Computed values

low-density non-crystalline InGaZnO4 (mass density 5.53 g/cm³), O atom (bonded to 2 In and 1 Ga; 3.89 Å from the defect) at interstitial H (charge -1; as H on metal; nearest metals Zn at 1.6 Å, Zn at 2.0 Å, Zn at 2.6 Å, Ga at 3.1 Å and Ga at 3.2 Å) by DFT-r2SCAN (remark: such values missed their lab check; a learned potential made the glass; usually not the lowest form at this charge) -> electric quadrupole coupling constant C_Q of the O-17 nucleus 5.35 MHz, η_Q 0.42